{"compound": "Zr2Co2GeTe", "space_group": "R3m", "system": "(11-20) surface, no spin", "method": "r2SCAN", "surface energy per unit area [J/m2]": 1.89}